Within hybrid DFT (HSE06), V_O–N complex near the a-HfO₂/a-In₃GaZn₂O₈ interface (2.9 Å into the amorphous In3GaZn2O8 from interface 1) (remark: one site in one model) is found to have a net magnetic moment (spin only) in charge state 0 of 1 Bohr magnetons, a shortest bond length of the N atom, to Ga, charge state 0 of 1.969 angstrom, an IAO charge of the N atom, charge state 0 of -0.66 e and a largest Hirshfeld atomic magnetic moment, on N, in charge state 0 of 0.73 Bohr magnetons. Within hybrid DFT (HSE06), an O vacancy near the interface of SiO₂ on the ±c polar faces of 4H-SiC (5.0 Å into the amorphous SiO2 from interface 1, the Si face, (0001), of 4H-SiC against SiO2, at a site bonded to 2 Si) (remark: one site in one model) is found to have a net magnetic moment (spin only) in charge state +2 of 0.00 Bohr magnetons and a shortest Si-Si distance across the vacancy in charge state +2 of 5.15 angstrom. interstitial H near the a-HfO₂/a-InGa₃Zn₂O₈ interface (6.3 Å into the amorphous InGa3Zn2O8 from interface 1, bonded to 1 O at charge +1, bonded to 1 Ga + 1 Zn at charge -1) was studied in hybrid DFT (HSE06) (remark: one site in one model), where its net magnetic moment (spin only) in charge state -1 equals 0.00 Bohr magnetons, its shortest bond length of the H atom, to Ga, charge state -1 equals 1.594 angstrom and its IAO charge of the H atom, charge state -1 equals -0.32 e. Within hybrid DFT (HSE06), interstitial hydrogen near the interfaces of a HfO₂/SiO₂ bilayer dielectric on Si(001) (0.2 Å into the Si from interface 1, the upper (001) face of Si against SiO2, bonded to 2 Si at charge +1, bonded to 1 Si at charge -1) (remark: one site in one model) is found to have a net magnetic moment (spin only) in charge state +1 of 0.00 Bohr magnetons, a shortest bond length of the H atom, to Si, charge state +1 of 1.651 angstrom and an IAO charge of the H atom, charge state +1 of -0.16 e. Within hybrid DFT (HSE06), V_O defect in the interface region of a-HfO₂ on a-Al₂O₃ (5.2 Å into the amorphous HfO2 from interface 2, at a site bonded to 4 Hf) (remark: one site in one model) is found to have a net magnetic moment (spin only) in charge state -2 of 2 Bohr magnetons, a shortest Hf-Hf distance across the vacancy in charge state -2 of 3.11 angstrom and a largest Hirshfeld atomic magnetic moment, on Hf, in charge state -2 of 0.53 Bohr magnetons. Within hybrid DFT (HSE06), V_O–F complex near the a-Al₂O₃/a-InGaZn₄O₇ interface (1.9 Å into the amorphous Al2O3 from interface 1) (remark: one site in one model) is found to have a net magnetic moment (spin only) in charge state +1 of 0.00 Bohr magnetons, a shortest bond length of the F atom, to Al, charge state +1 of 1.836 angstrom and an IAO charge of the F atom, charge state +1 of -0.51 e. an adatom of H on the S face on free-standing monolayer MoSSe (Janus 2H) was studied in hybrid DFT (HSE06) (remark: such sites, shapes and spins missed their lab check), where its net magnetic moment from spin at q = +1 equals 0.0 Bohr magnetons, its separation between the H atom and its closest neighbour, S, for q = +1 equals 1.35 angstrom, its h_H above the outer atomic plane (q = +1) equals 1.26 angstrom, its q_Bader(H), charge state +1 equals 0.10 e, its net magnetic moment from spin at q = 0 equals 1 Bohr magnetons and its separation between the H atom and its closest neighbour, S, for q = 0 equals 1.38 angstrom. Within hybrid DFT (HSE06), P_Te point defect in suspended monolayer GaTe (remark: such sites, shapes and spins missed their lab check) is found to have a net magnetic moment from spin at q = -1 of 0.0 Bohr magnetons, a separation between the P atom and its closest neighbour, Ga, for q = -1 of 2.36 angstrom and a q_Bader(P), charge state -1 of -0.84 e.